DFT results

| Compound | System | Functional | Remark | Maximum bond angle θ(C-Fe-C) [degrees] |
|---|---|---|---|---|
| gaseous FeBr(CO)3 | name: bromotricarbonyliron | ωB97X-D3(BJ) | a ground state's spin is unsure | 173 |